Calculated properties

SiC [P3m1], Al on Si's site, site 1b at 1/3 2/3 0.2
functional: r2SCAN with HSE06 band edges
remark: further charges may be stable
ε(0/1-) − Ev: 0.32 eV
Ec − ε(0/1-): 2.31 eV
expt.: SiC (4H, P63mc): defect level above the valence band = 200 meV, or 0.2 eV (for Al, acceptor, approximate); SiC (6H, P63mc): defect level above the valence band = 239 meV (for Al, acceptor)

CaAg2SiSe4 [I222], interstitial H, in the growth that favours it most
functional: r2SCAN+rVV10 with HSE06 band edges
defect formation energy ΔHD,q (q = 0, EF = EV): 1.07 eV
defect formation energy ΔHD,q (q = -1, EF = EV): 1.09 eV

Ta3Ga2 [P4/mbm], (211)-oriented surface, Ta termination above 2 Ga and, on the other side, Ta termination above Ta and 2 Ga
functional: r2SCAN
mean surface excess energy per unit area: 2.44 J m-2
mean direction-averaged surface stress (tensile positive): 2.6 N/m

Ni0.5Ta0.5B [Cmcm], disordered solid solution
functional: r2SCAN
formation energy from the elements: -0.39 eV/atom

stannite Cu2CdGeSe4 [I-42m], Li on Cd's site
functional: HSE06
ε(0/1-) − Ev: 0.05 eV
Ec − ε(0/1-): 0.80 eV

BiGa2S4 [P4/nnc], Se substitutional on S (Se_{S}), in the growth limit that most favours this defect
functional: r2SCAN with HSE06 band edges
remark: further charges may be stable
defect formation energy ΔHD,q (q = 0, EF = EV): 0.03 eV

CaAu3Ga [Pa-3], (111)-oriented surface, 3 Au termination above 3 Ga
functional: r2SCAN
specific surface energy: 0.92 J m-2

La2MgRh0.75Ti0.25O6 [P2_1/c], disordered solid solution
functional: r2SCAN
average sphere-integrated spin moment magnitude per Rh atom: 0.52 μB

SrMo2O2(P2O7)2 [P2_1/c], (100)-oriented surface, O termination above a half layer of O, O, Mo and P, from the bulk band edges
functional: HSE06
conduction band minimum below the vacuum level: 5.52 eV

MnFe3O5 [Cmcm], (132) surface, ending in O (out of FeO) over Fe (out of FeO) and O
functional: r2SCAN+U
magnetic moment within the atomic spheres of the uppermost Fe atoms: 3.17 μB
magnetic moment within the atomic spheres of the uppermost Mn atoms: 3.86 μB

AuAlTe2 [Ibam], native Al interstitial (Al_{i})
functional: r2SCAN+rVV10 with HSE06 band edges
remark: further charges may be stable
number of unpaired electrons in the +3 charge state: 0.00
number of unpaired electrons in the +2 charge state: 1
number of unpaired electrons in the +1 charge state: 0.00

6H hexagonal perovskite Ba3Cr2MoO9, (11-20)-oriented surface, 2 O termination above O, from the bulk band edges
functional: HSE06
ionization energy: 6.08 eV

Fe5O7 [C2/m], (101)-oriented surface, O termination above O, O and Fe
functional: r2SCAN
specific surface energy: 1.03 J m-2

V8Ru [I4/mmm], (100)-oriented surface, 3 V termination above V2Ru
functional: r2SCAN
E_vac − EF: 3.89 eV

2H-WSe2 [P6_3/mmc], interstitial Ti (Ti_{i})
functional: HSE06
remark: further charges may be stable
ε(2+/1+) − Ev: 1.10 eV
Ec − ε(2+/1+): 0.42 eV

TiV2O7 [Pa-3], (100)-oriented surface, O termination above V
functional: r2SCAN
specific surface energy: 0.40 J m-2

AlV3O9 [C2/c], vanadium on the Al site
functional: HSE06
ε(2+/1+) − Ev: 1.15 eV
Ec − ε(2+/1+): 2.75 eV
ε(1+/0) − Ev: 2.38 eV
Ec − ε(1+/0): 1.51 eV

Ca5Ir3O12 [P-62m]
functional: r2SCAN
atomic volume: 12.2 Å3/atom

YAs0.75V0.25O4 [I4_1/amd], disordered solid solution
functional: r2SCAN
formation energy from the elements: -2.79 eV/atom

Cu2Ti3O8 [C2/m], (110) surface, ending in O over O and Cu
functional: r2SCAN
directionally averaged tensile surface stress: 0.7 N/m

SrTb0.5Sc1.5S4 [Pnma], disordered solid solution
functional: r2SCAN
atomic volume: 22.5 Å3/atom

Mg4P6ON12 [I-43m], (110) surface, ending in half a plane of P over 2 N, from the bulk band edges
functional: r2SCAN
ionization energy: 6.79 eV

SrNiRhSn2 [P4/nmm], neutral Ni vacancy, Ni-rich
functional: r2SCAN
defect formation enthalpy ΔHf: 0.58 eV

K6MnS4 [P6_3mc], (10-10)-oriented surface, K termination above 2 K, from the bulk band edges
functional: r2SCAN+rVV10
ionization energy: 2.48 eV